1. MgCd4ZnTe6 (magnesium cadmium zinc telluride) (Cm, #8), Al_Cd (site 4 of 4), 1 out of 12: revPBE (remark: doubtful: it includes the strain energy of another functional's geometry) ΔE_sub 0.84 eV
2. Nb3B2 (niobium boride) (P4/mbm, #127): PBEsol formation enthalpy -0.70 eV per atom
3. 1T-SnSSe, free-standing 2D crystal, 1L nanosheet: r2SCAN+D3(BJ) (remark: doubtful) ionisation energy 6.31 eV
4. ZnO (F-43m), Y substituting for Zn, 1 in 16: mBJ theoretical width of the largest electronic gap close to E_F 2.431 eV, theoretical energy of the lowest unoccupied state relative to the highest occupied state 0.000 eV; vs experiment: undoped ZnO (zinc blende, F-43m): band gap 3.27 eV
5. PbZnO2 (lead zinc oxide) (P4mm, #99), free-standing 2D crystal, 4L: PBE theoretical band gap 0.00 eV
6. ordered Ta0.75Nb0.25N (C2, #5): RPBE formation enthalpy -0.95 eV per atom
7. ordered In0.5Al0.5N (P3m1, #156), O_N (next to 1 Al and 3 In), +1% biaxial strain in the (0001) plane (indexed on the ordered cell), 5.56% O doping: PBEsol unit cell dimension a 3.340 angstrom, c 5.436 angstrom, avg. dopant–NN distance (4 neighbors) 2.094 angstrom, relative variation of the volume per atom 0.534 %
8. WSSe, Cr substituting for W in a sheet, 14.3% Cr: PBEsol (remark: doubtful) EA 3.72 eV